crystal, space group, functional, C44 [GPa], Poisson's ratio (Voigt–Reuss–Hill average), vL (polycrystal) [km/s], polycrystalline transverse sound velocity [km/s], ΘD (elastic) [K]
InAuAt4, "I-4, tetragonal", PET-MAD-S 1.6 (machine-learned potential), 7.64, 0.326, 1.423, 0.722, 69.13
ReWTa2P4, "P-6m2, hexagonal", SevenNet-l3i5 (machine-learned potential), 132.0, 0.329, 5.549, 2.803, 377.0